formula & space group & case & method & remark & ⁶⁹Ga quadrupole coupling constant [MHz] & local spin population from Voronoi analysis [electrons] \\
\hline
wurtzite GaN & P63mc & vacancy of N, charge +2, spin 1/2, about C3v symmetry, nucleus: Ga with 4 N at 1.93 to 1.98 Å, 3.05 Å from the atom with the most spin, mean of 6 alike & PBEsol on HSE06 geometries & this charge is never the stable one & 12.5 & 0.004 \\
monoclinic gallium sesquioxide & - & Mg-vacancy pair ($\mathrm{Mg_{Ga}}$–$\mathrm{V_{O}}$), charge 0, spin 1/2, on the O site with 3 Ga at a mean 1.91 Å and the Ga site with 6 O at a mean 2.00 Å, about C1 symmetry, nucleus: Ga with 3 O at 1.84 to 1.87 Å, with the most spin & r2SCAN on HSE06 geometries & this charge is never the stable one & 18.3 & 0.464 \\
indium gallium zinc oxide (InGaZnO$_4$) & P2/m & In-site vacancy, Ga and Zn ordered in rows, charge 0, spin 1/2, on the In site with 6 O at a mean 2.19 Å, about C1 symmetry, nucleus: Ga with 4 O at 1.80 to 1.97 Å, 2.31 Å from the atom with the most spin & DD-PBE0 on HSE06 geometries & the state is in doubt & 34.6 & -0.002 \\